rock salt scandium monocarbide in Fm-3m, cubic | r2SCAN meta-GGA | mean surface energy of the equilibrium morphology 0.20 J/m^2 | relative area of the most exposed facet family in the Wulff construction 100 % | degree of flatness of the equilibrium particle shape 1 | elongation of the equilibrium crystal shape 1 | degree of sphericity of the equilibrium crystal habit 0.93 | formation energy E_f of 5 nm NPs -0.232 eV/atom
Ca3Au2C16 in P6/mmm, hexagonal | r2SCAN meta-GGA (remark: with most of the surface rearranged) | mean surface energy of the equilibrium morphology 0.76 J/m^2 | relative area of the most exposed facet family in the Wulff construction 62 % | degree of flatness of the equilibrium particle shape 4.26 | elongation of the equilibrium crystal shape 1 | formation energy E_f of 5 nm NPs -0.036 eV/atom
CoTa2F12·2H2O in P-1, triclinic | r2SCAN+rVV10 | mean surface energy of the equilibrium morphology 0.22 J/m^2 | relative area of the most exposed facet family in the Wulff construction 32 % | degree of flatness of the equilibrium particle shape 1.26 | elongation of the equilibrium crystal shape 1.03 | formation energy E_f of 5 nm NPs -2.628 eV/atom
IrSi2 in C2/m, monoclinic | r2SCAN meta-GGA | mean surface energy of the equilibrium morphology 1.10 J/m^2 | relative area of the most exposed facet family in the Wulff construction 48 % | degree of flatness of the equilibrium particle shape 1.05 | elongation of the equilibrium crystal shape 1.07 | degree of sphericity of the equilibrium crystal habit 0.86 | formation energy E_f of 5 nm NPs -0.409 eV/atom
zirconium silicon selenide in P4/nmm, tetragonal | r2SCAN+rVV10 | mean surface energy of the equilibrium morphology 0.80 J/m^2 | relative area of the most exposed facet family in the Wulff construction 65 % | degree of flatness of the equilibrium particle shape 3.86 | elongation of the equilibrium crystal shape 1 | degree of sphericity of the equilibrium crystal habit 0.69 | formation energy E_f of 5 nm NPs -1.076 eV/atom
Fe4NiSb4 in I4/m, tetragonal | r2SCAN meta-GGA | mean surface energy of the equilibrium morphology 0.48 J/m^2 | relative area of the most exposed facet family in the Wulff construction 78 % | degree of flatness of the equilibrium particle shape 1 | elongation of the equilibrium crystal shape 2.77 | degree of sphericity of the equilibrium crystal habit 0.77 | formation energy E_f of 5 nm NPs 0.151 eV/atom
Ti7V2PbSnC8 in P3m1, trigonal | r2SCAN meta-GGA | mean surface energy of the equilibrium morphology 0.64 J/m^2 | relative area of the most exposed facet family in the Wulff construction 82 % | degree of flatness of the equilibrium particle shape 8.42 | elongation of the equilibrium crystal shape 1 | degree of sphericity of the equilibrium crystal habit 0.47
Rb2MgS2 in Ibam, orthorhombic | r2SCAN+rVV10 | mean surface energy of the equilibrium morphology 0.40 J/m^2 | relative area of the most exposed facet family in the Wulff construction 27 % | degree of flatness of the equilibrium particle shape 1.2 | elongation of the equilibrium crystal shape 1.61 | degree of sphericity of the equilibrium crystal habit 0.90 | formation energy E_f of 5 nm NPs -1.422 eV/atom
Ti35N36 in P3m1 | DFT (PBEsol) | mean surface energy of the equilibrium morphology 1.74 J/m^2 | relative area of the most exposed facet family in the Wulff construction 61 % | degree of flatness of the equilibrium particle shape 2.86 | elongation of the equilibrium crystal shape 1
Zr3Ti3BSb2 in P-62m, hexagonal | r2SCAN meta-GGA | mean surface energy of the equilibrium morphology 1.76 J/m^2 | relative area of the most exposed facet family in the Wulff construction 44 % | degree of flatness of the equilibrium particle shape 1 | elongation of the equilibrium crystal shape 1.05 | degree of sphericity of the equilibrium crystal habit 0.96 | formation energy E_f of 5 nm NPs -0.454 eV/atom
K2Ba4Ni5TeO18 in P-3m1, trigonal | r2SCAN+U | mean surface energy of the equilibrium morphology 0.67 J/m^2 | relative area of the most exposed facet family in the Wulff construction 73 % | degree of flatness of the equilibrium particle shape 1
Ni2O3 in R-3c | r2SCAN meta-GGA | mean surface energy of the equilibrium morphology 1.21 J/m^2 | degree of flatness of the equilibrium particle shape 1 | elongation of the equilibrium crystal shape 1 | formation energy E_f of 5 nm NPs -0.978 eV/atom
Cs2NaAsO3 in P2_13, cubic | r2SCAN+rVV10 (remark: with most of the surface rearranged) | mean surface energy of the equilibrium morphology 0.35 J/m^2 | relative area of the most exposed facet family in the Wulff construction 49 % | degree of flatness of the equilibrium particle shape 1 | elongation of the equilibrium crystal shape 1 | degree of sphericity of the equilibrium crystal habit 0.94 | formation energy E_f of 5 nm NPs -1.632 eV/atom
Ti2IrIn in I4/mmm, tetragonal | r2SCAN meta-GGA | mean surface energy of the equilibrium morphology 1.32 J/m^2 | relative area of the most exposed facet family in the Wulff construction 42 % | degree of flatness of the equilibrium particle shape 1.8 | elongation of the equilibrium crystal shape 1 | degree of sphericity of the equilibrium crystal habit 0.86 | formation energy E_f of 5 nm NPs -0.389 eV/atom
KCuIr2O6 in P-31m | r2SCAN meta-GGA | mean surface energy of the equilibrium morphology 0.55 J/m^2 | degree of flatness of the equilibrium particle shape 2.5 | elongation of the equilibrium crystal shape 1 | formation energy E_f of 5 nm NPs -0.880 eV/atom
KTi3Nb2N6 in P-3m1, trigonal | r2SCAN meta-GGA | mean surface energy of the equilibrium morphology 0.90 J/m^2 | relative area of the most exposed facet family in the Wulff construction 51 % | degree of flatness of the equilibrium particle shape 2 | elongation of the equilibrium crystal shape 1 | degree of sphericity of the equilibrium crystal habit 0.78 | formation energy E_f of 5 nm NPs -1.355 eV/atom
TiGeSe in P4/nmm | r2SCAN+rVV10 | mean surface energy of the equilibrium morphology 0.83 J/m^2 | relative area of the most exposed facet family in the Wulff construction 47 % | degree of flatness of the equilibrium particle shape 2.11 | elongation of the equilibrium crystal shape 1 | degree of sphericity of the equilibrium crystal habit 0.83 | formation energy E_f of 5 nm NPs -0.773 eV/atom
YbHgSn2P2 in P-3m1, trigonal, face: (0 0 1) | r2SCAN+rVV10 | mean surface energy of the equilibrium morphology 0.43 J/m^2 | elongation of the equilibrium crystal shape 1 | area fraction of {0001} facets in the Wulff shape 28 %
TlSiTe2 in I-42m | r2SCAN+rVV10 (remark: with most of the surface rearranged) | mean surface energy of the equilibrium morphology 0.21 J/m^2 | degree of flatness of the equilibrium particle shape 1 | elongation of the equilibrium crystal shape 1.36 | degree of sphericity of the equilibrium crystal habit 0.90 | formation energy E_f of 5 nm NPs -0.096 eV/atom
BaSc2Se4 in Cmcm, orthorhombic | r2SCAN+rVV10 | mean surface energy of the equilibrium morphology 0.61 J/m^2 | relative area of the most exposed facet family in the Wulff construction 43 % | degree of flatness of the equilibrium particle shape 1.17 | elongation of the equilibrium crystal shape 1.2 | degree of sphericity of the equilibrium crystal habit 0.89 | formation energy E_f of 5 nm NPs -1.974 eV/atom
CsTa3SnSb2 in C2/m | r2SCAN+rVV10 | mean surface energy of the equilibrium morphology 0.42 J/m^2 | relative area of the most exposed facet family in the Wulff construction 75 % | degree of flatness of the equilibrium particle shape 5.91 | elongation of the equilibrium crystal shape 1.06 | degree of sphericity of the equilibrium crystal habit 0.57 | formation energy E_f of 5 nm NPs -0.178 eV/atom
Sc3Zr4Hg4B12 in P-3m1 | r2SCAN meta-GGA | mean surface energy of the equilibrium morphology 0.80 J/m^2 | relative area of the most exposed facet family in the Wulff construction 75 % | degree of flatness of the equilibrium particle shape 6.27 | elongation of the equilibrium crystal shape 1 | formation energy E_f of 5 nm NPs -0.683 eV/atom
Sc5Mg2Hf2Ga4B16 in R-3m, rhombohedral | r2SCAN meta-GGA | mean surface energy of the equilibrium morphology 1.44 J/m^2 | relative area of the most exposed facet family in the Wulff construction 61 % | degree of flatness of the equilibrium particle shape 2.99 | elongation of the equilibrium crystal shape 1 | formation energy E_f of 5 nm NPs -0.541 eV/atom
Sr5Rh16O32 in Cm, monoclinic | r2SCAN meta-GGA | mean surface energy of the equilibrium morphology 0.61 J/m^2 | relative area of the most exposed facet family in the Wulff construction 67 % | degree of flatness of the equilibrium particle shape 4.03 | elongation of the equilibrium crystal shape 1.13 | formation energy E_f of 5 nm NPs -1.226 eV/atom